DFT results

HSE06 gives Ca_Hf-Zr_Hf in monoclinic HfO2 (space group P21/c, #14) (charge -1, spin 1/2, about C1 symmetry, nucleus: Hf with 7 O at 2.03 to 2.27 Å, 3.99 Å from the atom with the most spin) (remark: this charge is never the stable one; the isotropic part lacks core polarization) a principal ¹⁷⁷Hf hyperfine value (smallest in size) of 4.84 MHz, a principal ¹⁷⁷Hf hyperfine value (middle in size) of 4.95 MHz and a principal ¹⁷⁷Hf hyperfine value (largest in size) of 15.0 MHz.